- gaseous RhH(CO)2, name: dicarbonylhydridorhodium: ωB97M-V//ωB97X-D3(BJ) fraction of the excess-electron orbital not spanned by the occupied free-atom shells at the anion equilibrium geometry 12 %, RMS radius of the excess-electron orbital in the relaxed anion 1.9 Å